When GeSn2C2 (R3m) is calculated with rVV10, the density ρ is 5.979 g cm⁻³, the average nearest-neighbor distance is 2.077 Å, the cell parameter a is 3.708 Å, the c lattice constant is 46.75 Å and the average distance from the Sn site to its first coordination shell is 2.278 Å.

We ran PBE+D3(BJ) on VHf2S3Se3 (P3m1) and found that its density ρ is 6.403 g cm⁻³, its average nearest-neighbor distance is 2.541 Å, its cell parameter a is 3.556 Å, its c lattice constant is 17.55 Å and its average nearest-neighbor distance at the 6-coordinate Hf site is 2.559 Å.

We ran GGA-PBEsol on Li2BC2 (I4/mmm) and found that its density ρ is 1.706 g cm⁻³, its average nearest-neighbor distance is 1.723 Å, its cell parameter a is 2.840 Å, its c lattice constant is 11.75 Å and its average nearest-neighbor distance at the 5-coordinate Li site is 2.160 Å.

We ran GGA-PBEsol on CaZn9Co2 (P6/mmm) and found that its density ρ is 7.129 g cm⁻³, its average nearest-neighbor distance is 2.499 Å, its cell parameter a is 8.295 Å, its c lattice constant is 2.917 Å and its average distance from the Zn site to its first coordination shell is 2.676 Å.

When Li2SeO (P6_3mc) is calculated with LDA, the density ρ is 3.627 g cm⁻³, the average nearest-neighbor distance is 2.102 Å, the cell parameter a is 3.612 Å, the c lattice constant is 8.820 Å and the average distance from the Se site to its first coordination shell is 1.935 Å.

When Ni3P (trinickel phosphide) (P6_3/mmc) is calculated with GGA-PBEsol, the density ρ is 8.366 g cm⁻³, the average nearest-neighbor distance is 2.393 Å, the cell parameter a is 4.939 Å, the c lattice constant is 3.892 Å and the average nearest-neighbor distance at the 12-coordinate P site is 2.431 Å. Experimentally, Ni3P (I-4) has a density of 7.66 g/cm³ (X-ray).

When SiGe (R3m) is calculated with GGA-PBEsol, the density ρ is 3.941 g cm⁻³, the average nearest-neighbor distance is 2.395 Å, the cell parameter a is 3.910 Å, the c lattice constant is 48.08 Å and the average nearest-neighbor distance at the 4-coordinate Ge site is 2.398 Å.

When SnBiBr (P3m1) is calculated with r2SCAN+rVV10, the density ρ is 7.542 g cm⁻³, the average nearest-neighbor distance is 3.098 Å, the cell parameter a is 3.707 Å, the c lattice constant is 7.542 Å and the average nearest-neighbor distance at the 3-coordinate Bi site is 3.256 Å.

When L12 Pd3Pt is calculated with GGA-PBE, the density ρ is 13.94 g cm⁻³, the average nearest-neighbor distance is 2.788 Å, the cell parameter a is 3.943 Å and the average nearest-neighbor distance at the 12-coordinate Pd site is 2.788 Å.

We ran r2SCAN+D3(BJ) on ZrSSe (P3m1) and found that its density ρ is 4.646 g cm⁻³, its average nearest-neighbor distance is 2.604 Å, its cell parameter a is 3.727 Å, its c lattice constant is 6.010 Å and its average nearest-neighbor distance at the 6-coordinate Zr site is 2.626 Å.

When In5BN6 (R3) is calculated with r²SCAN, the density ρ is 6.884 g cm⁻³, the average nearest-neighbor distance is 1.913 Å, the cell parameter a is 5.866 Å, the c lattice constant is 16.25 Å and the average nearest-neighbor distance at the 4-coordinate In site is 2.171 Å.

We ran r²SCAN on Ac2ZnSn (Fm-3m) (-0.5% biaxial strain in the (001) plane) and found that its density ρ is 8.203 g cm⁻³, its average nearest-neighbor distance is 3.475 Å, its minimum first-shell distance around Sn is 3.475 Å, its longest Sn–neighbour distance in the first coordination sphere is 3.475 Å and its perpendicular strain ε_⊥ along the (001) normal is 0.663 %.